compound  space group  system  theory  remark  isotropic ¹⁷O hyperfine coupling a [MHz]  axial ¹⁷O hyperfine coupling b (A∥ = a + 2b) [MHz]  quadrupole coupling eQVzz/h of ¹⁷O [MHz]  net spin on the atom (in its Voronoi cell) [electrons]
α-quartz SiO2  P3221  Sn on Si's site next to Sn on Si's site, charge -1, spin 1/2, about C1 symmetry, nucleus: O with 2 Sn at 1.97 to 2.03 Å, with the most spin  DD-PBE0 on HSE06 geometries  a lower, rearranged state exists  -116  -63.3  6.26  0.361